DFT results

At the derived from the filling of voids (a learned potential's choice of filling) level, the aluminum vanadium oxide AlV₄O₈ in #160 (element: Li) shows a capacity on filling it with Li of 73 mAh/g.

At the DFT (PBEsol) level, AlB2-type magnesium diboride (0001) shows a work function of 3.56 eV.